First-principles data

Calculations on InRu2W (Fm-3m, cubic) with PBEsol yield a volume of 15.3 A^3/atom.
Calculations on hcp Pd (P63/mmc, hexagonal) with r2SCAN yield a density of electronic states g(E) within roughly 0.4 eV on either side of the Fermi level of 1.840 states/eV per atom.
With HISS+SOC, we obtain for an atomically thin sheet of Co2AsTe2 (two layers, turned 180°, Te over Te) (remark: doubtful) a work function Φ of 5.27 eV.
Calculations on Pb2SrBaBr2 (R3m, rhombohedral) (1 + 1 superlattice) with SevenNet-l3i5 (machine-learned potential) yield a Debye temperature from elastic constants of 90.15 K.
Calculations on MoNbS4 (R3m, rhombohedral) (1 + 1 superlattice) with r2SCAN+rVV10 yield a formation energy of -1.16 eV/atom.
With PBEsol, we obtain for Ga3In3As2Sb4 (C222, orthorhombic) (2 + 2 superlattice) a computed band gap Eg of 0.00 eV.
Calculations on ordered YSn0.5Ge0.5 (C2/m, monoclinic) (2 + 2 superlattice) with PET-MAD-S 1.6 (machine-learned potential) yield a formation energy of -0.91 eV/atom.
With WC, we obtain for ordered W0.5Mo0.5Ru (P4/mmm, tetragonal) a density of electronic states g(E) within roughly 0.4 eV on either side of the Fermi level of 0.990 states/eV per atom.
Calculations on an atomically thin sheet of Bi2Pb2S5 (two layers, parallel, S over Bi) with LDA yield a conduction band minimum below the vacuum level of 5.47 eV.
With RPA@r2SCAN, we obtain for A15 AuTi3 a formation energy of -0.32 eV/atom.
With PBEsol, we obtain for FePrGe2 (Cmcm, orthorhombic) a formation energy of -0.58 eV/atom.
Calculations on TaNb (R-3m) with r2SCAN+SOC yield a density of electronic states g(E) within roughly 0.4 eV on either side of the Fermi level of 0.875 states/eV per atom.
Calculations on Zr2ScLaP4 (P21/m, monoclinic) (2 + 2 superlattice) with LDA yield a density of electronic states g(E) within roughly 0.4 eV on either side of the Fermi level of 0.365 states/eV per atom.
Calculations on AlInGaScN4 (Pm, monoclinic) (1 + 1 superlattice) with rev-vdW-DF2 (remark: doubtful: it includes the strain energy of another functional's geometry) yield a formation energy of -0.96 eV/atom.
With HSE06, we obtain for Cd4S2SeTe (I-4) a median energy of optical excitations of 6.118 eV.
With LAK, we obtain for Ni2HfSi2 (I4/mmm, tetragonal) a computed band gap Eg of 0.00 eV.